C10H8CoN8O2(100) surface [P-1], N termination above N and 2 C and, on the other side, O2H2 termination above H
functional: r2SCAN+rVV10
mean surface energy: 0.24 J/m²
filled surface states above valence top: 0.19 eV
mean tensile surface stress averaged over directions: 0.1 N/m

Sr5Al9 [R-3m], (0001) surface, ending in Sr over Al and, on the other side, ending in Al over Sr
functional: r2SCAN
mean surface energy: 0.66 J/m²
mean tensile surface stress averaged over directions: 0.6 N/m

SrMnO3 [C2221], (001) surface, ending in SrO over O and Mn and, on the other side, ending in O over Mn
functional: r2SCAN+U
mean surface energy: 1.72 J/m²
filled surface states above valence top: 1.23 eV
empty surface states below conduction bottom: 0.38 eV
mean tensile surface stress averaged over directions: -0.2 N/m

Fe7Ir intermetallic [P4/mmm], (100) surface, 4 Fe termination above Fe3Ir and, on the other side, Fe3Ir termination above 4 Fe
functional: r2SCAN
mean surface energy: 2.53 J/m²
mean tensile surface stress averaged over directions: 2.0 N/m

Cu2Ga2Se3S(11-1) surface [C2], CuGaSeS termination above GaSe2 and, on the other side, Cu termination above GaSe2
functional: r2SCAN
mean surface energy: 0.45 J/m²
mean tensile surface stress averaged over directions: 0.5 N/m

neptunium palladium silicide NpPd2Si2 [I4/mmm], (001) surface, Np termination above Si and, on the other side, Si termination above 2 Pd
functional: r2SCAN
mean surface energy: 1.76 J/m²
mean tensile surface stress averaged over directions: 0.3 N/m

lanthanum nickel oxide La16Ni8O33 [I-4], (001) surface, O termination above 4 O and, on the other side, 4 O termination above 4 La
functional: r2SCAN
mean surface energy: 1.18 J/m²
mean tensile surface stress averaged over directions: 2.4 N/m

C15 HfFe2(111) surface [Fd-3m], Hf termination above Fe and, on the other side, 3 Fe termination above Hf
functional: r2SCAN
mean surface energy: 2.63 J/m²
mean tensile surface stress averaged over directions: 1.1 N/m

Ba4AgZn3 [Pmm2], (001) surface, ending in Ba over Zn, Zn, Ba, Ba and Zn and, on the other side, ending in Ba over Ag
functional: r2SCAN
mean surface energy: 0.31 J/m²
mean tensile surface stress averaged over directions: 0.6 N/m

manganese indium tin sulfide MnIn4SnS8 [R3m], (0001) surface, Mn termination above In and, on the other side, 3 S termination above S
functional: r2SCAN
mean surface energy: 0.41 J/m²
mean tensile surface stress averaged over directions: 0.6 N/m

Cu2HgSiTe3S(11-1) surface [Cm], a half-occupied layer of Hg termination above S and, on the other side, a half-occupied layer of Hg termination above Te
functional: r2SCAN+rVV10
mean surface energy: 0.49 J/m²
mean tensile surface stress averaged over directions: -0.4 N/m

Tb2Sn2O7 [Fd-3m], (110) surface, ending in TbSnO3 over 2 O and, on the other side, ending in 2 O over TbSn
functional: r2SCAN
mean surface energy: 1.68 J/m²
mean tensile surface stress averaged over directions: 1.5 N/m

PdAuF4 [C2/c], (11-1) surface, ending in F over F and PdF and, on the other side, ending in F over Au
functional: r2SCAN
mean surface energy: 0.22 J/m²
mean tensile surface stress averaged over directions: 0.2 N/m

barium scandium oxide Ba2ScO4 [I4/mmm], (101) surface, ScO termination above O and, on the other side, O termination above Ba
functional: r2SCAN
mean surface energy: 0.85 J/m²
mean tensile surface stress averaged over directions: 0.5 N/m

barium magnesium germanide BaMg3Ge2 [C2/m], (001) surface, a half-occupied layer of Mg termination above Mg and Ge and, on the other side, a half-occupied layer of Mg termination above Ba
functional: r2SCAN
mean surface energy: 0.81 J/m²
mean tensile surface stress averaged over directions: 0.9 N/m

CaMn4Al8 intermetallic [I4/mmm], (100) surface, CaAl4 termination above Al and, on the other side, Al termination above Al and 4 Mn
functional: r2SCAN
mean surface energy: 1.34 J/m²
mean tensile surface stress averaged over directions: 0.3 N/m

yttrium rhodium boride YRh3B2 [P6/mmm], (10-10) surface, YRh termination above B and, on the other side, B termination above 2 Rh
functional: r2SCAN
mean surface energy: 2.14 J/m²
mean tensile surface stress averaged over directions: 0.8 N/m

Tb4Fe3B6 [C2/m], (110) surface, ending in Tb over 2 B and Tb and, on the other side, ending in Tb over 2 B and Fe
functional: r2SCAN
mean surface energy: 1.85 J/m²
mean tensile surface stress averaged over directions: 1.8 N/m

Y3CuAl3 intermetallic [C2/m], (001) surface, Y termination above Cu and, on the other side, Al termination above Y
functional: r2SCAN
mean surface energy: 1.21 J/m²
mean tensile surface stress averaged over directions: 0.9 N/m

GdTl intermetallic [P4/mmm], (100) surface, Gd termination above Tl and, on the other side, Tl termination above Gd
functional: r2SCAN
mean surface energy: 1.09 J/m²
mean tensile surface stress averaged over directions: 0.4 N/m

Mo3Se4S2(0001) surface [P3m1], S termination above Mo, S and Se and, on the other side, Se termination above Mo, Se, Se, Mo, Se and S
functional: r2SCAN+rVV10
mean surface energy: 0.13 J/m²
cleavage energy: 15.9 meV/Å²
mean tensile surface stress averaged over directions: 0.0 N/m

Ag2GaSbTe4(112) surface [Fmm2], Te termination above 2 Te and, on the other side, Sb termination above 2 Ag
functional: r2SCAN+rVV10
mean surface energy: 0.28 J/m²
mean tensile surface stress averaged over directions: 0.5 N/m

TaV4W intermetallic [F-43m], (111) surface, 3 V termination above W and, on the other side, Ta termination above V
functional: r2SCAN
mean surface energy: 3.36 J/m²
mean tensile surface stress averaged over directions: 3.3 N/m

scandium rhodium boride Sc3Rh5B2 [P4/mbm], (210) surface, Sc2Rh (out of Sc3Rh3) termination above Sc and, on the other side, ScRh2 (out of Sc3Rh3) termination above Sc
functional: r2SCAN
mean surface energy: 2.27 J/m²
mean tensile surface stress averaged over directions: 1.9 N/m